Computed values

| formula | symmetry | functional | result |
|---|---|---|---|
| Ca2LaIn9 | P4/mmm | r2SCAN | 5p orbital population per In atom (occupied states) 2.0; DOS-weighted average of E − EF over occupied In 5p states -2.65 eV |
| CaAl2N8H16 | Pc, No. 7 | r2SCAN+rVV10 | 3p orbital population per Al atom (occupied states) 0.9; occupied Al 3p band center relative to the valence band maximum -3.29 eV; 2p orbital population per N atom (occupied states) 4.5; occupied N 2p band center relative to the valence band maximum -3.21 eV; 1s orbital population per H atom (occupied states) 0.4; occupied H 1s band center relative to the valence band maximum -5.75 eV |
| InY6S4 | Cmcm, No. 63 | r2SCAN | 4d orbital population per Y atom (occupied states) 2.1; DOS-weighted average of E − EF over occupied Y 4d states -3.02 eV; 5s orbital population per In atom (occupied states) 1.2; DOS-weighted average of E − EF over occupied In 5s states -5.65 eV; 5p orbital population per In atom (occupied states) 2.6; DOS-weighted average of E − EF over occupied In 5p states -1.65 eV |
| CuPd4Sr2Si3 | P-4m2, No. 115 | r2SCAN | 4d orbital population per Pd atom (occupied states) 9.4; DOS-weighted average of E − EF over occupied Pd 4d states -3.71 eV; 3d orbital population per Cu atom (occupied states) 9.8; DOS-weighted average of E − EF over occupied Cu 3d states -2.54 eV; 3p orbital population per Si atom (occupied states) 3.1; DOS-weighted average of E − EF over occupied Si 3p states -3.09 eV |